Calculated properties

amorphous InGaZnO4 (cooled at 3 K/ps), O atom (bonded to 2 In and 1 Ga; to 2 In, 1 Ga and 1 Zn without the defect; 2.71 Å from the defect) at an O vacancy (charge 0; the missing O was bonded to 3 In and 1 Zn; nearest metals In at 1.4 Å, In at 2.0 Å, In at 2.7 Å, Zn at 2.7 Å and Ga at 3.1 Å)
functional: r2SCAN meta-GGA
remark: not checked against measurements; a learned potential made the glass; it may ionize in a larger cell; with the core hole its sign may differ
initial-state oxygen 1s core-electron binding energy minus its mean value in the film without defects: -0.29 eV
O 1s binding energy shift without final-state effects, relative to the same atom in the absence of the defect: 0.04 eV